DFT results

open-framework Si (Si24) (space group Cmcm), Mg_Si center (site 3 of 3), on 1 of 60 sublattice sites by r2SCAN (remark: doubtful: the moment doesn't fit the electron count, so bands are partly filled on this k-mesh) -> net magnetic moment of the simulation cell (spin only) 0.748 μB, maximum site-projected spin moment 0.104 μB
Ti3Fe2Pd (space group P4/mmm) by MACE-MPA-0 (machine-learned potential) (remark: without LO-TO splitting) -> highest optical phonon frequency at Γ 299 cm⁻¹
CaO2 (calcium oxide) (space group Pna21), (100) facet, 14.0 Å thick by PBEsol+D3(BJ) -> VBM depth below vacuum 3.76 eV
α-Sn (space group Fd-3m), Pb_Sn center, on 1 of 32 sublattice sites by HSE06 -> DOS within ~0.4 eV of EF 0.043 states/eV per atom